Computed values

Al3As2CuSe2 (space group No. 115) by r2SCAN => rms displacement of Cu along c at 298 K 0.134 Å, Cu RMS displacement ⊥ c at 298 K 0.129 Å, rms displacement of Al along c at 298 K 0.096 Å, Al RMS displacement ⊥ c at 298 K 0.093 Å, rms displacement of As along c at 298 K 0.090 Å, As RMS displacement ⊥ c at 298 K 0.086 Å